formula  symmetry  method  result
B2 potassium chloride  -  r2SCAN+rVV10  11 component of the elastic stiffness tensor in Voigt notation 57.9 GPa; 12 component of the elastic stiffness tensor in Voigt notation 9.0 GPa; 44 component of the elastic stiffness tensor in Voigt notation 10.3 GPa
AgZrTeO$_6$  C2/c, #15  r2SCAN meta-GGA  11 component of the elastic stiffness tensor in Voigt notation 221 GPa; 12 component of the elastic stiffness tensor in Voigt notation 113 GPa; 13 component of the elastic stiffness tensor in Voigt notation 50.7 GPa; 22 component of the elastic stiffness tensor in Voigt notation 166 GPa; 23 component of the elastic stiffness tensor in Voigt notation 19.4 GPa; 33 component of the elastic stiffness tensor in Voigt notation 89.7 GPa
La4AsTe2Se  P2/m  r2SCAN+rVV10  46 component of the elastic stiffness tensor in Voigt notation 24.6 GPa
Pt2PdAl  Fmmm  r2SCAN meta-GGA  11 component of the elastic stiffness tensor in Voigt notation 270 GPa; 12 component of the elastic stiffness tensor in Voigt notation 199 GPa; 13 component of the elastic stiffness tensor in Voigt notation 194 GPa; 22 component of the elastic stiffness tensor in Voigt notation 250 GPa; 23 component of the elastic stiffness tensor in Voigt notation 173 GPa; 33 component of the elastic stiffness tensor in Voigt notation 298 GPa